DFT results

(110)-oriented Sc₄WRu₅ surface in P4/mmm, #123, 4.4 Å slab / hybrid DFT (HSE06) / calculated Eg: 0.00 eV
(010)-oriented NaO₂Br surface in P2₁/c, #14, 17.0 Å slab / DFT (r2SCAN) / calculated Eg: 2.39 eV
CsKLiSb in P21/m / PBEsol+D3 / calculated Eg: 0.96 eV
Ba₂ZnIn in I4/mmm, #139 / DFT (PBEsol) / calculated Eg: 0.00 eV
Cu2VS4 in P-42m, sheet, 1 layer / DFT (r2SCAN) / calculated Eg: 0.00 eV
Zr₅Fe₄Rh in P4/mmm, #123 / DFT (LDA) / calculated Eg: 0.00 eV
YScCO in C2/m / HSE12 / calculated Eg: 1.36 eV
Rh₃Cu in I4/mmm, #139 / optB88-vdW / calculated Eg: 0.00 eV
(110)-oriented D03 Ta₃W surface, 4.6 Å slab / HSE12 / calculated Eg: 0.00 eV
La2Pd3Zn6 in P-62m, (10-10) surface, 13.2 Å film / hybrid DFT (HSE06) / calculated Eg: 0.00 eV
(001)-oriented sodium bifluoride surface in Pnnm, #58, 10.3 Å slab / hybrid DFT (HSE06) / calculated Eg: 8.67 eV
Na3CoO2 in P42/mnm, (100) surface, 13.9 Å film / hybrid DFT (HSE06) / calculated Eg: 1.91 eV
Li2TlCl3, (010) film, about 8 Å thick (on the ordered crystal's own axes) / DFT (r2SCAN) / calculated Eg: 3.66 eV
Sr₄Ag₄Te₃SBr₄ in I4mm, #107 / DFT (PBEsol) / calculated Eg: 0.98 eV
Ti3NiAgAl in I4/mmm / HSEsol / calculated Eg: 0.00 eV
InGaSe₂ in Pmm2, #25 / HSE06+D3 / calculated Eg: 1.49 eV
InBi in I4/m, (110) surface, 8.5 Å film / GAM / calculated Eg: 0.00 eV
WMo₄S₄Se₆ in Cm, #8, two-dimensional (2D) nanosheet, 2 ML / DFT (LDA) / calculated Eg: 1.11 eV
La₂Ir₂ZnPd in C2/m, #12 / hybrid DFT (HSE06) / calculated Eg: 0.00 eV
Co₄Cu₃Ag₃Al₄ in P-1, #2 / DFT (PBEsol) / calculated Eg: 0.00 eV
(110)-oriented PdAuIn₂ surface in P4/mmm, #123, 9.4 Å slab / HSE12 / calculated Eg: 0.00 eV
LuAlH4F2 in I4/mmm / hybrid DFT (HSE06) / calculated Eg: 3.95 eV
Ba₃Ag₇In₂ in R-3m, #166 / hybrid DFT (HSE06) / calculated Eg: 0.00 eV
SrSb2 in P21/m / hybrid DFT (HSE06) / calculated Eg: 0.00 eV